Calculated properties

ZrSiO4 in I41/amd, interstitial H next to interstitial H, charge -1, spin 1/2, about C1 symmetry, nucleus: H with 1 H at 0.74 Å and 2 Zr at 2.31 to 2.46 Å, part of the defect, 2.31 Å from the atom with the most spin by hybrid DFT (HSE06) (remark: this charge is never the stable one) -> principal ¹H hyperfine value (smallest in size) 10.3 MHz, principal ¹H hyperfine value (middle in size) -18.2 MHz, principal ¹H hyperfine value (largest in size) -22.4 MHz